Calculated properties

## NaAg3Fe4F12 [Pm]
PBE+U results
ΔEf: -2.21 eV/atom

## AsBrCaCd [Pmm2]
PBE results
bulk modulus K: 17 GPa